compound	space group	functional	remark	result
NbMg₂Li₃O₆	Fddd	r2SCAN shifted to the HSE06 gap	-	refractive index along the a axis at 589 nm 1.94; index of refraction along b at a wavelength of 589 nm 1.96; n (E ∥ c, λ = 589 nm) 1.94
Rh₄Ca₃Ge₄	I4̄3m	r²SCAN	metallic, and in good metals electrons carry most of the heat	Pugh's ratio B/G 2.73; longitudinal speed of sound 5.14 km/s; transverse sound velocity 2.55 km/s; Debye-averaged speed of sound 2.87 km/s; T_Debye 316 K; κL,min 0.78 W/m-K
Mo₂YCaO₆	Pm	r2SCAN+U	-	splitting between the top valence band and the next same-spin band 0.00 eV
AgBi2PtO6	R3	r²SCAN	-	Re εr at 633 nm wavelength 6.9; imaginary part of the relative permittivity at 633 nm 4.0
Sc6Sb3AsSe2	C2/m	r²SCAN	-	interband contribution to ε2 at 0.5 eV 2.4; interband contribution to ε2 at 0.75 eV 5.1; interband contribution to ε2 at 1 eV 7.5; interband contribution to ε2 at 1.25 eV 8.8; interband contribution to ε2 at 1.5 eV 10; interband contribution to ε2 at 2 eV 9.6
SnBa₂SbSe₅	Cmc2₁	HSE	-	calculated band gap with SOC 0.00 eV
Rh₂Zr₂Y	I4/mmm	r²SCAN	-	elastic modulus c11 163 GPa; elastic modulus c12 97.5 GPa; elastic modulus c13 104 GPa; elastic modulus c33 149 GPa; elastic modulus c44 21.9 GPa; elastic modulus c66 47.6 GPa
PaIn₂NaBr₈	P2/m	r2SCAN+rVV10	-	dNN(Pa–Br) 2.68 Å; dNN(In–Br) 2.93 Å; dNN(Na–Br) 2.99 Å
TcCuCl₆	C2/m	r2SCAN+rVV10	-	V/N 23 Å^3/atom
CoRb₃Cl₅	I4/mcm	r2SCAN+U+rVV10	-	me* (DOS) 23 m_e; effective density of states for electrons at T = 300 K 2.7e+21 cm⁻³; separation between the lowest conduction band and the next one of the same spin 0.03 eV; hole effective mass 7.3 m_e; hole DOS effective mass 10 m_e; 300 K effective density of valence-band states NV 8e+20 cm⁻³
C₁₅H₁₀BrClO₃S	P1̄	r2SCAN+rVV10	-	convex hull distance ΔE_hull 271 meV atom⁻¹; cohesive energy (E_coh) 5.10 eV atom⁻¹; ρ 1.84 g/cm³
In₂Pd₉Sb	P4/mmm	r²SCAN	-	magnitude of e²qQ/h at the Sb site 8.40 MHz; highest Sb NQR frequency 2.52 MHz